Computed values

SrPbTeO6 in P312 by MACE-MPA-0 (machine-learned potential) → volume 16.0 Å³ per atom